DFT results

Formula, Space group, Case, Method, Remark, Result, observed
Gd1 Se2 Tl1, No. 227, -, DFT-r2SCAN, -, density 7.29 g cm⁻³; decomposition energy ΔEd (compound minus competing phases) 35 meV per atom; atomization energy per atom 4.34 eV atom⁻¹, Gd1 Se2 Tl1 (monoclinic): density = 7.13 g/cm³ (X-ray)
Mg10 Sb2 Te7, No. 44, -, r2SCAN+rVV10, -, density 3.72 g cm⁻³; decomposition energy ΔEd (compound minus competing phases) 34 meV per atom; atomization energy per atom 3.03 eV atom⁻¹, -
As4 Ba4 O3 Zn5, No. 20, -, r2SCAN+rVV10, -, volume 21.0 A^3/atom, -
In2 N3 Ti4, No. 164, -, DFT-r2SCAN, -, formation energy per atom -1.36 eV atom⁻¹, -
Al2VS4, Pnma, -, r2SCAN+rVV10, -, density 3.01 g cm⁻³; decomposition energy ΔEd (compound minus competing phases) -9 meV per atom; atomization energy per atom 4.82 eV atom⁻¹, -
Ag2 In2 S1 Te3, No. 5, neutral V_{Te}, r2SCAN+rVV10, -, vacancy-induced change in total magnetic moment 0.00 μB, -
Co5Ni3Pt7, Cmmm, -, DFT-r2SCAN, -, formation energy per atom -0.12 eV atom⁻¹, -
Ga2 Hg3 S6, No. 4, -, DFT-r2SCAN, -, calculated E_gap 1.29 eV, -
Hf5Re12Os12, I-43m, -, DFT-r2SCAN, -, density 19.97 g cm⁻³; decomposition energy ΔEd (compound minus competing phases) 88 meV per atom; atomization energy per atom 7.82 eV atom⁻¹; total density of states (TDOS) at EF 0.75 per eV per atom, -
cation-ordered orthorhombic zinc titanium nitride, -, Al_{Ti}, "the study of a defect (r2SCAN, against HSE06's band edges)", -, dopant formation energy at mid-gap 0.56 eV, -
8H-SiC, P63mc, (11-20) surface, r2SCAN+rVV10, -, electron affinity at the semilocal level 4.08 eV; E_vac − E_VBM (semilocal DFT) 6.18 eV, "SiC (phase not stated): electron affinity = 4 eV, ionisation energy = 6.5 eV (approximate value)"
Al2 Au14 Ni43, No. 147, -, DFT-r2SCAN, the magnetic order is undecided, net spin moment 0.49 μB/atom, -
beta-magnesium sulphate, -, -, DFT-HSE06, -, calculated E_gap 7.81 eV, -
Ga2 Ta1 Zn1, No. 65, (111) surface plane, DFT-r2SCAN, -, surface energy per unit area 1.46 J/m2, -
La2 O1 Te2, No. 72, -, DFT-r2SCAN, -, volume 28.5 A^3/atom, -
MgZn2F6, P42/mnm, -, DFT-HSE06, -, calculated E_gap 6.97 eV, -